Simulation summary

At the PBEsol ΔSCF on r2SCAN+rVV10 geometries level, a Cl atom (bonded to B; accepting an H bond from O; one of 2 alike) of intact adsorbed BCl3 on (101) face of alpha-cristobalite SiO₂ carrying 4.9 hydroxyls per square nanometre as single silanols (coverage 0.61 × 10¹⁴ cm⁻²) (remark: its lab check passed, but had no case like this) shows a core-level Cl 2p3/2 binding energy (from the vacuum level of the adsorbate-free surface, calibrated to one measured line) of 205.03 eV.
At the non-spin-polarized r2SCAN+rVV10//rev-vdW-DF2 level, the reaction Ru(dmbd)(CO)* → Ru(dmbd)* + CO* on Ru(0001) (dmbd: 2,3-dimethylbutadiene) (remark: the same calculation in rev-vdW-DF2 missed its lab check; these minima needn't be the lowest) shows a forward barrier from the local minimum just before the transition state of 0.075 eV and a reverse barrier from the local minimum just after the transition state of 0.003 eV.
At the LAK on r2SCAN geometries level, a Zn atom (bonded to 4 O; 2.92 Å from the defect) at interstitial H (charge -1; as a hydroxyl; nearest metals Ga at 2.4 Å, Zn at 2.5 Å, Zn at 2.9 Å, Zn at 2.9 Å and Ga at 3.1 Å) in a-InGaZnO₄ obtained at a quenching rate of 3 K ps⁻¹ (remark: such values missed their lab check; a learned potential made the glass; metals trap two of the electrons, and in HSE06 such forms are almost never as stable as charge +1) shows a quadrupole coupling C_Q of ⁶⁷Zn of -10.6 MHz.
According to transition-state theory on HSE06-D3(BJ)//r2SCAN+rVV10 with a CCSD(T) cluster correction, the etch step (*N)2(*NH)Si(OH) + HF(g) → (*N)2SiF(OH)···*NH2 (HF adding across the Si-N back bond (to *NH)) on β-Si₃N₄(0001) with OH and NH coverages of 6.0 and 6.0 nm⁻² (A_cell = 1.50 nm²) (remark: r2SCAN+rVV10 missed its lab check on barriers; the surface is metastable, as it has a lower form) has a log10 of the rate of crossing the barrier in s⁻¹ (from the gas at 1 Torr, per free site, 25 °C) of -12.2, a log10 of the rate of crossing the barrier in s⁻¹ (from the gas at 1 Torr, per free site, 250 °C) of -6.0, a log10 of the rate of crossing the barrier in s⁻¹ (from the gas at 1 Torr, per free site, 600 °C) of -2.6, a log10 of the rate constant of crossing the barrier in s⁻¹ (from the adsorbed state, 25 °C) of -9.3, a log10 of the rate constant of crossing the barrier in s⁻¹ (from the adsorbed state, 250 °C) of 0.0 and a log10 of the rate constant of crossing the barrier in s⁻¹ (from the adsorbed state, 600 °C) of 4.9.